DFT results

crystal & space group & system & theory & remark & result \\
\hline
Ba2LiAgHfS5 & P-1 & - & mBEEF & doubtful: it includes the strain energy of another functional's geometry & formation energy -1.73 eV/atom \\
monoclinic O$_{10}$OsP$_{2}$Ru$_{3}$ & #12 & - & r2SCAN & - & mean bond length at the Os site for 6-fold coordination 2.086 Å; mean bond length at the Ru site for 6-fold coordination 2.090 Å \\
tetragonal PtTa$_{5}$W$_{4}$(110) & #123 & 9.1-Å-thick slab & HSE12 & doubtful: it includes the strain energy of another functional's geometry & surface energy γ 3.05 J/m^2 \\
Y5SiSe5 & P-1 & neutral Y vacancy (site 2 of 3), 33-atom cell & HSE06 & - & DOS within ~0.4 eV of E$_{F}$ 0.042 states/eV per atom \\
rhombohedral AlGa$_{6}$N$_{7}$ & #160 & - & HSE06 & - & theoretical largest energy gap near the Fermi level 3.235 eV; theoretical energy separation between the highest filled and lowest empty states 3.235 eV \\
tetragonal Cu$_{2}$Pd$_{5}$Ti(100) & #139 & 7.9-Å-thick slab & r2SCAN & - & mean NN distance 2.569 Å; slab thickness d between the centres of the outermost atoms 5.977 Å; shortest interatomic distance d$_{min}$ 2.527 Å \\
tetragonal CaGePd$_{2}$Si & #129 & neutral Pd$_{\mathrm{Ca}}$, 30-atom cell, μ$_{i}$ = μ$_{i}$(pure element) & PET-OMat-S (machine-learned potential) & - & defect formation energy 2.18 eV \\
monoclinic NbS$_{3}$SeW & #6 & free-standing 2D crystal, 1-layer-thick film & HSE06+D3(BJ) & - & theoretical band gap 0.00 eV \\
In4GaAsSb4 & Imm2 & (100) surface, 9.0 Å film & HISS & - & theoretical smallest valence-to-conduction band gap at the same k-point 1.271 eV \\
monoclinic NO$_{3}$Zr$_{8}$ & #12 & neutral C$_{\mathrm{i}}$, 36-atom cell, μ$_{i}$ = μ$_{i}$(pure element) & r2SCAN+D3(BJ)-ATM & - & defect formation energy -1.35 eV \\
trigonal CdSe$_{2}$Te$_{2}$Zn$_{3}$ & #156 & - & HSE06 & - & theoretical largest energy gap near the Fermi level 0.905 eV; theoretical energy separation between the highest filled and lowest empty states 0.905 eV \\
monoclinic MoS$_{4}$V & #8 & - & HSE12 & - & theoretical band gap 0.00 eV \\
tetragonal C$_{2}$N$_{2}$Ti$_{3}$V & #123 & Nb$_{\mathrm{V}}$, 1 of 4 replaced & PBEsol+DMFT & - & largest long-lived d-shell local moment in the paramagnetic state 0.339 μB; largest instantaneous d-shell magnetic moment 1.778 μB \\
HfZr2C3 & P-3m1 & (10-10) surface, 8.5 Å film & r2SCAN & - & vacuum work function 3.59 eV \\
orthorhombic ClCr$_{2}$ISe$_{2}$ & #25 & free-standing 2D crystal, 2 ML & rVV10 & - & total magnetic moment per atom 1.00 μ_B/atom \\
trigonal Al$_{6}$CoNi$_{3}$Ru$_{2}$ & #156 & neutral Al$_{\mathrm{Ni}}$ (site 1 of 3), 36-atom cell, μ$_{i}$ = μ$_{i}$(pure element) & r2SCAN & - & defect formation energy 1.14 eV \\